amorphous Ga-Zn-O with Ga:Zn = 1:1, O atom (neighbours Ga at 1.83 Å (which has 4 O), Zn at 1.95 Å (4 O), Zn at 1.96 Å (4 O); 3.17 Å from the defect) at an O vacancy holding one H (charge -1; as H on metal; the missing O was bonded to 2 Ga and 1 Zn; nearest metals Ga at 1.8 Å, Ga at 1.8 Å, Zn at 2.4 Å, Zn at 3.0 Å and Zn at 3.3 Å) by LAK on r2SCAN geometries (remark: such values missed their lab check; a learned potential made the glass; metals trap two of the electrons; the sign means little, as η is near 1) -> NQCC C_Q for ¹⁷O -2.21 MHz, EFG asymmetry parameter η 0.92
amorphous In-Ga-O with In:Ga = 2:1, O atom (bonded to 4 In; 3.54 Å from the defect) at interstitial H (charge -1; as a hydroxyl; nearest metals In at 2.8 Å, In at 2.8 Å, In at 3.0 Å, In at 3.0 Å and In at 3.2 Å) by r²SCAN (remark: such values missed their lab check; a learned potential made the glass; metals trap two of the electrons, and in HSE06 such forms are almost never as stable as charge +1; includes a lasting rearrangement of the glass) -> NQCC C_Q for ¹⁷O 1.95 MHz, EFG asymmetry parameter η 0.46
amorphous Ga-Zn-O with Ga:Zn = 5:1, O atom (bonded to 2 Ga and 1 Zn at 1.82 to 2.06 Å), melt-quench model no. 7, without defects by HSE06 on r2SCAN geometries (remark: such values missed their lab check; a learned potential made the glass) -> NQCC C_Q for ¹⁷O 4.65 MHz